{"formula": "platinous sulfide", "sg": "P4_2/m", "case": "bromine substitutional on sulfur, growth conditions giving the lowest defect formation energy", "xc": "r2SCAN with HSE06 band edges", "defect formation energy at mid-gap [eV]": 1.73}
{"formula": "petedunnite (CaZnSi2O6)", "case": "aluminum substitutional on silicon, growth conditions giving the lowest defect formation energy", "xc": "r2SCAN with HSE06 band edges", "defect formation energy at mid-gap [eV]": 0.37}